Computed values

pristine Ta(110), surface Ta atom (bonded to 10 Ta, and to 6 C of the adsorbate; 0.2 Å above the adsorbate-free surface's top heavy atom) beside intact adsorbed aniline, 0.81 nm⁻² coverage
functional: r²SCAN on r²SCAN+rVV10 geometries
Bader charge of Ta (ground state): 0.53 e
Bader charge of Ta (with the core hole, counting its charge): -0.15 e